Calculations on orthorhombic aluminum oxide chloride (Pmmn) (uniaxially strained by +2% along [100], zero transverse strain) with PBE+D3(BJ) yield a mean distance to the nearest neighbour of 2.018 Å, a shortest distance from O to its first shell of neighbours of 1.870 Å and a longest distance from O to its first shell of neighbours of 2.015 Å. Calculations on CuGaSeTe (Cc) (+2% biaxial strain in the (100) plane, other dimensions held) with PBE yield a mean distance to the nearest neighbour of 2.526 Å, a shortest distance from Cu to its first shell of neighbours of 2.478 Å and a longest distance from Cu to its first shell of neighbours of 2.626 Å. Calculations on a two-dimensional structure of vanadium ditelluride with PBE yield a mean distance to the nearest neighbour of 2.724 Å, a height between the outermost atoms of 3.506 Å, a lattice constant a of 3.612 Å and a mean distance from the Te site to its 3 nearest neighbours of 2.724 Å. Calculations on Cu2InGaS4 (I-4) (on the lattice of Cu2InGaSe4) with PBEsol yield a mean distance to the nearest neighbour of 2.437 Å and a mean distance from the S site to its 4 nearest neighbours of 2.461 Å. With r2SCAN, we obtain for cubic NbTaNa<sub>2</sub>O<sub>6</sub> (Fm-3m) (uniaxially strained by +2% along [110], zero transverse strain) a mean distance to the nearest neighbour of 2.145 Å, a shortest distance from Nb to its first shell of neighbours of 1.972 Å and a longest distance from Nb to its first shell of neighbours of 1.994 Å. With PBEsol, we obtain for monoclinic Ag<sub>5</sub>LiGe<sub>2</sub> (Pm) (at the lattice parameters of LiAg<sub>5</sub>Sn<sub>2</sub>) a mean distance to the nearest neighbour of 2.885 Å and a mean distance from the Ge site to its 12 nearest neighbours of 2.921 Å. Calculations on Sc4GaAl2N7 (R3m) (on the lattice of Sc4InAl2N7) with PBE yield a mean distance to the nearest neighbour of 2.197 Å and a mean distance from the Ga site to its 6 nearest neighbours of 2.193 Å. With PBE, we obtain for Hg2Cd2S3Se (P3m1) (on the lattice of Hg2Zn2S3Se) a mean distance to the nearest neighbour of 2.491 Å and a mean distance from the Cd site to its 4 nearest neighbours of 2.500 Å. Calculations on Cu2 Ge1 Se4 Zn1 (#121) (on the lattice of Cu2ZnGeS4) with PBEsol yield a mean distance to the nearest neighbour of 2.261 Å and a mean distance from the Se site to its 4 nearest neighbours of 2.279 Å. Calculations on rhombohedral Zn<sub>3</sub>CdS<sub>2</sub>Se<sub>2</sub> (R3m) (ε<sub>biax</sub> = +2.4% in the (11-20) plane, all other strains zero) with r2SCAN yield a mean distance to the nearest neighbour of 2.432 Å, a shortest distance from S to its first shell of neighbours of 2.365 Å and a longest distance from S to its first shell of neighbours of 2.542 Å. Calculations on a two-dimensional structure of GeNBr with PBE yield a mean distance to the nearest neighbour of 2.183 Å, a height between the outermost atoms of 5.593 Å, a lattice constant a of 3.328 Å, a lattice constant b of 3.871 Å and a mean distance from the Ge site to its 4 nearest neighbours of 2.018 Å. Calculations on ZnTiO3 (R-3) (on the lattice of CdTiO3) with PBE yield a mean distance to the nearest neighbour of 1.925 Å and a mean distance from the Zn site to its 6 nearest neighbours of 2.408 Å.